Simulation summary

According to PBEsol on HSE06 geometries, a vacancy of O in HfZrO4 (space group Pc) (polar orthorhombic phase, Hf and Zr in alternate (001) planes, charge +1, spin 1/2, on the O site with 1 Hf and 2 Zr at a mean 2.11 Å, about C1 symmetry, nucleus: Zr with 6 O at 2.10 to 2.22 Å, with the most spin) (remark: the isotropic part lacks core polarization) has a b(⁹¹Zr) (axial hf coupling, A∥ = a + 2b) of -14.5 MHz. At the harmonic transition-state theory on RPBE//rev-vdW-DF2 level, BCl3* → BCl2* + Cl* on Ir(111) shows a log₁₀ of the forward rate constant kf (s⁻¹) at 200 °C of 11.9, a log₁₀ of the forward rate constant kf (s⁻¹) at 300 °C of 12.1, a log₁₀ of the forward rate constant kf (s⁻¹) at 400 °C of 12.3, a common logarithm of the rate constant of the back reaction in s⁻¹ per site, at 300 °C and unit coverages of 7.9 and a log10 of the reactive sticking coefficient at 300 °C of -5.2. At the LAK + Boltzmann transport with a constant mean free path level, the Li-Pd-Ga compound LiPdGa2 (space group Fm-3m) (r2SCAN structure) (remark: the same calculation in r2SCAN missed its lab check) shows an ordinary Hall effect (OHE) coefficient at 295 K (weak field, negative for electrons) of 2.48 ×10⁻¹⁰ m³/C. According to a collision-limit estimate on ωB97M(2)//PBE0-D3(BJ), the gas-phase reaction Ti(C5Me5)I3 → Ti(C5Me5)I2 + I (remark: not checked against measurements; the functionals disagree widely) has a common logarithm of an upper bound on the high-pressure-limit rate constant in s⁻¹ at 200 °C of -10.2, a common logarithm of an upper bound on the high-pressure-limit rate constant in s⁻¹ at 300 °C of -5.3 and a common logarithm of an upper bound on the high-pressure-limit rate constant in s⁻¹ at 400 °C of -2.0. At the transition-state theory on r2SCAN+rVV10 level, a single Cu adatom on one layer of pseudomorphic Nb on Ta(110) (remark: not checked against measurements; the added element's arrangement is assumed) shows a hop frequency per pathway in the easiest direction at 25 °C of 3.2e+07 s⁻¹, a hop frequency per pathway in the easiest direction at 100 °C of 2.6e+08 s⁻¹, a hop frequency per pathway in the easiest direction at 250 °C of 2.9e+09 s⁻¹ and a hop frequency per pathway in the easiest direction at 400 °C of 1.1e+10 s⁻¹. At the HISS level, V_O with added N near the a-HfO2/a-InGaZn4O7 interface (0.2 Å into the amorphous HfO2 from interface 1) (remark: one site in one model; not checked against measurements) shows an energy released on binding a free N atom, with the defect in charge state 0 both before and after of 5.63 eV. According to hybrid DFT (HSE06), Zr_Zn in zinc oxide (ZnO) (remark: a further charge may be stable) has a highest thermodynamically stable charge state of 2 e and a minimum stable charge state of 0.00 e. At the DFT (LDA) level, wurtzite AlN containing 33.3 at.% gadolinium relative to total cations (stress-free, one quasi-random Al32Gd16N48 cell) shows a clamped static relative permittivity perpendicular to the c axis of 11.20 and a static dielectric tensor component ε33 at fixed strain of 14.16. According to PBE0-D3(BJ)/SMD//B3LYP-D4, the aqueous cleavage of the Si-O bond of SiF3-OSiH3 (a cluster model of SiO2) by HF (3 further explicit waters, etchant at 1 mol/L, associative path) (remark: this method missed its lab check) has an activation free energy at 25 °C (largest rise from the reactants or any earlier minimum) of 37.6 kJ/mol and a log10 of the pseudo-first-order Eyring rate constant per bond in s⁻¹ at 25 °C and 1 mol/L etchant of 6.2. According to DFT (r2SCAN), an O atom (bonded to 2 In, 1 Ga and 1 Zn; 3.10 Å from the defect) at interstitial H (charge -1; as a hydroxyl; nearest metals Zn at 2.5 Å, Ga at 2.5 Å, Ga at 2.6 Å, Ga at 2.8 Å and Ga at 3.2 Å) in a-InGaZnO (In:Ga:Zn = 2:3:1) (remark: such values missed their lab check; a learned potential made the glass; metals trap two of the electrons, and in HSE06 such forms are almost never as stable as charge +1) has a ¹⁷O C_Q of -3.31 MHz and an EFG asymmetry parameter η of 0.13. According to optB86b-vdW on r2SCAN geometries, Ti_Ru in ruthenium (Ru) (space group P63/mmc) (remark: not checked against measurements) has a Ti defect formation energy (reference: elemental bulk Ti) of -1.10 eV. According to B2GP-PLYP-D3(BJ)//ωB97X-D3(BJ), gaseous MoCp(NH2)2 (name: diamido(cyclopentadienyl)molybdenum) (remark: not checked against measurements; a ground state's spin is unsure) has an adiabatic ionization energy (AIE) of 5.79 eV, a vertical EA of 0.30 eV, an EA (adiabatic) of 0.48 eV and an anion vertical detachment energy of 0.50 eV. At the r2SCAN on r2SCAN+rVV10 geometries level, a free-standing (011) film of 8 cation layers cut from monoclinic (P21/c) HfO2 (with 3 HCl taken up on each face per 37 Å² cell) (remark: not checked against measurements; some molecules are loosely bound and turn easily; sensitive to the arrangement of H) shows an unsigned vacuum potential jump ΔV_vac between opposite faces of 0.00 eV. At the HSE06 on r2SCAN geometries level, an O atom (bonded to 3 Ga; 2.94 Å from the defect) at an O vacancy holding two H (charge 0; as two H on metals; the missing O was bonded to 2 Ga and 1 Zn; nearest metals Zn at 1.8 Å, Ga at 2.0 Å, Ga at 2.2 Å, In at 3.6 Å and Zn at 3.7 Å) in a-InGaZnO4 obtained at a quenching rate of 270 K ps⁻¹ (remark: such values missed their lab check; a learned potential made the glass; includes a lasting rearrangement of the glass) shows a ¹⁷O C_Q of 6.52 MHz. According to harmonic transition-state theory on r2SCAN+rVV10//rev-vdW-DF2, CH3* + O* → CH2* + OH* on Rh(111) (remark: the same calculation in rev-vdW-DF2 missed its lab check on barriers; the slab's lower magnetic state isn't used) has a log10 of the site-normalized forward rate constant in s⁻¹ at unit coverages, 200 °C of -0.4, a log10 of the site-normalized forward rate constant in s⁻¹ at unit coverages, 300 °C of 2.0, a log10 of the site-normalized forward rate constant in s⁻¹ at unit coverages, 400 °C of 3.7 and a common logarithm of the rate constant of the back reaction in s⁻¹ per site, at 300 °C and unit coverages of 2.2. According to DD-PBE0 on HSE06 geometries, the (Al_Ga–V_Ga) defect complex in beta-gallium oxide (space group C2/m) (charge -1, spin 1, on the Ga site with 4 O at a mean 1.84 Å and the Ga site with 4 O at a mean 1.84 Å, about C2h symmetry, nucleus: Ga with 4 O at 1.82 to 1.86 Å, 4.28 Å from the atom with the most spin, mean of 2 alike) has a ⁶⁹Ga quadrupole coupling constant of 15.8 MHz and a site spin magnetisation (Voronoi-cell integration) of 0.000 electrons. According to r2SCAN on HSE06 geometries, the (F_O–V_Sn) defect complex in rutile tin dioxide (space group P42/mnm) (charge -2, spin 1/2, about C1 symmetry, nucleus: Sn with 6 O at 2.02 to 2.08 Å, 2.07 Å from the atom with the most spin) has a site spin magnetisation (Voronoi-cell integration) of -0.007 electrons. According to DFT (PBEsol), the Y adatom on Al/Y-terminated C15 Al2Y(111) (ideal cut, lowest-energy termination) (remark: not checked against measurements; this ideal face wouldn't be stable in equilibrium) has an effective formation energy at 300 °C relative to the stoichiometric bulk crystal of 1.64 eV. According to DFT (r2SCAN), O-site N in amorphous In-Ga mixed oxide ([In]:[Ga] = 1:1) (at an O site originally bonded to Ga at 1.90 Å, Ga at 1.92 Å, In at 2.24 Å) (remark: a learned potential made the glass; not checked against measurements, and a related check on crystals missed; one site in one model; may include the glass's own relaxation; includes a lasting rearrangement of the glass) has a (+1/−1) level relative to the valence band maximum of 0.94 eV. At the transition-state theory on r2SCAN+rVV10 level, the etch step (*Si)2(*SiH)Si(NH2) + H2O(g) + H2O(g) → (*Si)2(*SiH)Si(OH) + H2O(g) + NH3(g) (H2O replacing NH2, with a second H2O as the proton's relay) on Si(100)-(2×1) surface with one NH2 and one H per dimer (all NH2 on the same side of the dimer row) (1.18 nm² cell) (remark: this method missed its lab check on barriers) shows a base-10 logarithm of the first-order rate constant in s⁻¹ for reaction of the adsorbed reactant at 25 °C of -2.7, a base-10 logarithm of the first-order rate constant in s⁻¹ for reaction of the adsorbed reactant at 250 °C of 2.8 and a base-10 logarithm of the first-order rate constant in s⁻¹ for reaction of the adsorbed reactant at 600 °C of 5.6. According to DFT (r2SCAN), a self-supporting film (orientation (0001), thickness 4.97 nm) of tungsten carbide (WC) (space group P-6m2) (35 atomic layers, both faces W-terminated, 300 K, current along [11-20]) (remark: not checked against measurements) has a width-normalized ballistic conductance at ΔEF = -0.2 eV of 23.7 G₀/nm, a width-normalized ballistic conductance at ΔEF = -0.1 eV of 21.3 G₀/nm, a width-normalized ballistic conductance at ΔEF = +0.1 eV of 15.6 G₀/nm and a width-normalized ballistic conductance at ΔEF = +0.2 eV of 13.8 G₀/nm. At the ωB97M-V/SMD//B3LYP-D4 level, OH⁻-mediated Si–N bond scission in the SiCN model cluster Si(NH2)3-NHSi(CH3)3 in water (3 further explicit waters, etchant at 1 mol/L, associative path) (remark: this method missed its lab check; ωB97M-V's Si-N barriers are far below those from measured etch rates) shows a gas-phase electronic contribution to the activation free energy at 25 °C of -58.2 kJ/mol, a continuum solvation term of the activation Gibbs energy ΔG‡ at 25 °C of 52.1 kJ/mol, a ΔZPE term of the free-energy barrier ΔG‡ at 25 °C of 16.9 kJ/mol, a thermal enthalpy correction to ΔG‡ (excluding ZPE) at 25 °C of -4.8 kJ/mol and a −TΔS‡ at 25 °C of 65.5 kJ/mol. According to binary-encounter-Bethe (BEB) theory on Hartree-Fock orbitals with an ωB97M-V threshold, gaseous P(SH)3 (name: tris(sulfanyl)phosphine) (remark: not checked against measurements) has a ⟨σ_ion v⟩ for Maxwellian electrons at kT_e = 2 eV of 6.3e-16 m³/s, a ⟨σ_ion v⟩ for Maxwellian electrons at kT_e = 3 eV of 4.5e-15 m³/s, a ⟨σ_ion v⟩ for Maxwellian electrons at kT_e = 5 eV of 2.6e-14 m³/s and a ⟨σ_ion v⟩ for Maxwellian electrons at kT_e = 10 eV of 1.2e-13 m³/s. At the rev-vdW-DF2 level, the surface reaction Al(CH3)2(ads) + TiI4(ads) → Al(CH3)2I(ads) + TiI3(ads) on Al-terminated Al3Ti(110) (remark: this method puts whole depositions too far uphill; an adsorbate has partly split) shows a ΔE_rxn (species adsorbed separately) of -0.03 eV. According to DFT (r2SCAN), cleavage along the (110) plane of platinum (Pt) (space group Fm-3m) (with a stepped cut in a cell of 2.79 × 7.88 Å) (remark: not checked against measurements; a lower, probably false magnetic state was set aside) has a relaxed W_sep (two-surface total, lowest-energy r2SCAN geometry found) of 3.80 J/m². At the ωB97M-V//r2SCAN+rVV10 level, O3 adsorbed on α-cristobalite SiO2(101) with 2.4 × 10¹⁴ OSiMe3 and 2.4 × 10¹⁴ OH per cm² (coverage 0.61 per nm², intact) (remark: not checked against measurements; one of several forms of this termination; at best metastable, as a reacted form is lower in r2SCAN+rVV10) shows an Ead (negative values indicate attraction to the surface) of -0.36 eV. At the PBE0-D3(BJ) on r2SCAN+rVV10 geometries level, the reaction Si-N + H2S → Si-SH + H-N of one molecule with one Si-N bond in hydrogenated silicon nitride glass (SiN:H, H atomic fraction 20%) represented by Si44N62H26 (at one 1.79 Å bond picked for a low transition state, with the attacked Si bonded to 1 H and 3 N, and the leaving N to 1 H and 2 Si at angles of 119° and 126° to the bond) (remark: barely checked against measurements; the glass is a bond-switching model; probably about 0.2 eV too low, to judge by coupled cluster on molecules; includes a lasting rearrangement of the glass) shows a reaction barrier measured from the free molecule and the empty glass of 0.27 eV. According to DFT (r2SCAN), Bi-doped m-HfO2 (P21/c), 12.5 cat% Bi, with 3.12% compensating O vacancies (stress-free, one quasi-random Hf28Bi4O62 cell) (remark: not checked against measurements) has an orientationally averaged ε∞ of 4.69. According to B2GP-PLYP-D3(BJ)//ωB97X-D3(BJ), ion-pair dissociation of gaseous OsCl into Os⁺ and Cl⁻ by electron impact (remark: not checked against measurements; includes a large, rough spin-orbit shift) has a 0 K thermochemical threshold energy of 8.42 eV. At the DD-PBE0 on HSE06 geometries level, B_i in 4H-silicon carbide (4H polytype, charge +2, spin 1/2, about C3v symmetry, nucleus: C with 1 B at 1.67 Å and 4 Si at 1.94 to 2.02 Å, 1.67 Å from the atom with the most spin, mean of 3 alike) shows a ¹³C isotropic hyperfine parameter a_iso of 2.69 MHz, a b(¹³C) (where A∥ = a + 2b) of 4.50 MHz and a site spin magnetisation (Voronoi-cell integration) of 0.047 electrons. According to DFT (r2SCAN), Ru on Si's site in WSi2 (space group I4/mmm) (rich limits set by the pure elements or spontaneous vacancies, ignoring other compounds) (remark: not checked against measurements; may not be converged with the cell's size) has a solution energy of Ru under W-rich conditions, relative to bulk Ru of 2.74 eV and a solution energy of Ru under Si-rich conditions, relative to bulk Ru of 3.20 eV. According to hybrid DFT (HSE06), defect complex V_O + 2 H near the heterointerface of an amorphous SiO2 film on amorphous InGaZnO4 (1.6 Å into the amorphous SiO2 from interface 1) (remark: one site in one model; the passivant doesn't stay bonded at the defect; includes a wider rearrangement of the stack; its depth differs with its charge; this method missed its lab check) has a (+4/+2) charge transition level above the a-InGaZnO4 VBM of 2.27 eV.